Simulation summary

A (0001)-oriented slab of Fe2Co3 (parent-cubic {111} orientation, thickness of about 10 Å, with replacement of the outermost iron by ruthenium) was studied in HSE06, where its net magnetic moment equals 1.14 μB/atom. Within rev-vdW-DF2, HfTaS2Te2 [P3m1] is found to have a density of states within about 0.4 eV of the Fermi level of 0.473 states/eV per atom. A neutral S_i center in Zn7S5Te2 [Cm] (28 atoms per supercell, pure elements as reference) was studied in HSE06 (remark: doubtful: it includes the strain energy of another functional's geometry), where its formation energy equals 2.02 eV. Within mBEEF, a Si_Ga center in Co2Ga2Sn [P-3m1] (25% Si doping) is found to have a density of states within about 0.4 eV of the Fermi level of 0.571 states/eV per atom. Within r2SCAN, MgV2Rh3 (101) [P4/mmm] (10.9 Å thick) is found to have a work function of 4.16 eV. Within HSE12s, Sr4Zn [I4/mmm] is found to have a density of states within about 0.4 eV of the Fermi level of 0.959 states/eV per atom. Within rev-vdW-DF2, a neutral O_i center in TiMoS3Se [R3m] (24-atom supercell) (remark: doubtful: a label or description may not fit the structure that was computed) is found to have a largest shift of a host atom of 0.698 Å. Within PBEsol, a Zn_Si center in A15 W3Si [Pm-3n] (site fraction 1/8) is found to have a substitution energy of 0.73 eV.